At the r²SCAN level, rhombohedral Sb [R-3m] shows a Drude plasma energy (mean over directions) of 2.429 eV, a Drude plasma energy (in the basal plane) of 2.753 eV, a Drude plasma energy (along c) of 1.595 eV, a resistivity times mean free path, ρλ (mean over directions) of 79.07 10⁻¹⁶ Ω m², a resistivity times mean free path, ρλ (in the basal plane) of 63.01 10⁻¹⁶ Ω m² and a resistivity times mean free path, ρλ (along c) of 161.3 10⁻¹⁶ Ω m².